DFT results

## ordered Ba0.5Sr0.5F (11-20) surface in R-3m, thickness t = 4.4 Å
PBEsol results
surface energy: 0.38 J/m2